First-principles data

Ti$_{2}$P (space group P-62m) was studied in HISS, where its calculated bandgap energy equals 0.0 eV.
rhombohedral indium(II) selenide (+2.4% biaxial strain in the (0001) plane) was studied in r2SCANh, where its calculated bandgap energy equals 0.7 eV. In the lab, unstrained InSe (γ, R3m) shows a band gap of 1.25 eV (single crystal, 298 K, PL peak energy, exfoliated multilayer flake about 20 nm thick, photoluminescence).
Within DFT (LDA), Cd$_{2}$ZnTe$_{3}$ (space group Cmc2$_{1}$) is found to have a calculated bandgap energy of 0.6 eV.
Ga2Se2Te (space group I41md) (+4.5% biaxial strain in the (100) plane, other dimensions held) was studied in B1WC, where its calculated bandgap energy equals 2.2 eV.
AuGaO$_{2}$ (space group R-3m) (at 20 GPa) was studied in r2SCAN-L, where its calculated bandgap energy equals 0.2 eV.
MgZn$_{5}$S$_{4}$Se$_{2}$ (space group P3m1) was studied in hybrid DFT (HSE06), where its calculated bandgap energy equals 2.8 eV.
Within hybrid DFT (HSE06), Cu$_{2}$SiO$_{4}$ (space group I-42d) (remark: doubtful) is found to have a calculated bandgap energy of 2.5 eV.
CuGeBiTe (space group R3m) was studied in HSE12s, where its calculated bandgap energy equals 0.0 eV.